First-principles data

At the r²SCAN level, a Ga atom (bonded to 5 O; 3.25 Å from the defect) at interstitial H (charge -1; as H on metal; nearest metals Ga at 1.6 Å, In at 2.3 Å, Ga at 3.0 Å, In at 3.1 Å and Ga at 3.2 Å) in amorphous indium-gallium oxide (1:5 In:Ga) (remark: such values missed their lab check; a learned potential made the glass; usually not the lowest form at this charge; the sign means little, as η is near 1) shows a ⁷¹Ga NMR quadrupolar coupling parameter C_Q of -8.0 MHz and a quadrupolar asymmetry of 0.93.